Calculated properties

| Compound | Symmetry | System | expt. | Functional | Result |
|---|---|---|---|---|---|
| Al5C3N | P63/mmc | - | - | perturbation theory (r2SCAN) | high-frequency dielectric constant used as input to AMSET 6.5 |
| magnesium beryllium selenide (MgBe3Se4) | P-43m | - | - | DD-RSH-CAM with spin-orbit coupling | theoretical VBM–CBM gap 4.02 eV |
| Nb2SiC | P63/mmc | spin-orbit: if heavy | - | isotropic Eliashberg theory in r2SCAN | isotropic Eliashberg T_c 0.2 K |
| ZnAl2SnN4 | I-42m | temperature: 300, grain: 20 | - | HSE06 | highest principal lattice thermal conductivity at 300 K from the Peierls–Boltzmann equation with the HSE06 hybrid functional 88.47 W/mK; isotopically pure mean κ_L at 300 K (HSE06, BTE) 89.53 W/mK; relative weight of the four-phonon channel in the scattering of phonons that carry heat, from HSE06-based Boltzmann transport at 300 K 2.6 %; phonon mean-free-path at a normalised accumulated thermal conductivity of 0.5 at 300 K (Peierls–Boltzmann equation, HSE06) 279.6 nm; lattice contribution to the a-axis thermal conductivity at 300 K (HSE06 + BTE) 88.47 W/mK; bb component of the lattice thermal conductivity tensor at 300 K (BTE with HSE06 force constants) 88.47 W/mK |
| Y3GaO6 | R-3 | temperature: 300 | - | Boltzmann equation in PET-MAD, on a structure that the potential relaxed and DFT didn't | coherence (tunnelling) conductivity normalised to total κ_L at 300 K (BTE, MLIP force constants) 8.00 %; 4-phonon scattering normalised by total scattering for heat-transporting modes at 300 K (phonon Boltzmann equation, MLFF) 3.0 %; Λ at κ_cum/κ_L = 0.5 (MLP-based phonon BTE, 300 K) 51.9 nm; a-axis lattice thermal conductivity at 300 K (BTE, machine-learned potential) 8.85 W/mK; κ_lat along the b axis at 300 K from the phonon Boltzmann equation with a machine-learned potential 8.85 W/mK; c-axis lattice thermal conductivity at 300 K from the Boltzmann transport equation with a machine-learned potential 7.96 W/mK |
| hexagonal La2O2S | P-3m1 | - | density = 5.77 g/cm³ | r2SCAN+rVV10 | ρ 5.77 g/cm^3; energy relative to competing phases -117 meV per atom; crystal binding energy relative to isolated atoms 6.95 eV per atom |
| ScTaMn3Co | P213 | - | - | r2SCAN | shear modulus μ 83 GPa; modulus of elasticity 204 GPa |
| scandium hafnium nitride (Sc3HfN4) | Cmmm | - | - | PBEsol | net magnetic moment μ 0.00 μ_B/atom |
| MgZn4S5 | P3m1 | - | - | HSE06 | theoretical VBM–CBM gap 3.45 eV |
| MoO(OH) | I4/m | - | - | r2SCAN+U | net magnetic moment μ 0.00 μ_B/atom |
| sodium tungsten nickel arsenide (Na6WNiAs4) | I222 | - | - | HSE06 | theoretical VBM–CBM gap 0.60 eV |
| potassium hafnium rhenium oxide (K2HfReO6) | Fm-3m | - | - | vdW-DF-cx | ΔE_f -2.43 eV per atom |
| lithium iron gold oxide (Li2FeAuO4) | P2/m | - | - | r2SCAN+U | highest magnetic moment on any atom 3.97 μ_B; J_s 0.00 T; lowest energy among non-FM spin configurations, referenced to FM -5 meV per magnetic atom |
| Ge4SbTe4 | P3m1 | - | - | HSE06 | theoretical VBM–CBM gap 0.38 eV |
| Co2Pt3 | I4/mmm | - | - | r2SCAN | net magnetic moment μ 1.06 μ_B/atom |
| wurtzite zinc(II) oxide | P63mc | - | - | r2SCAN | largest squared coupling factor of the longitudinal thickness mode 8.0 %; d_33,max 11.9 pC/N; maximum longitudinal piezoelectric stress coefficient 1.28 C/m²; maximum e31,f 1.31 C/m²; maximum longitudinal piezoelectric voltage coefficient 109.5 mV m/N; maximum piezoelectric energy-harvesting FOM (e31,f)²/(ε_0ε_r) 18.4 GPa |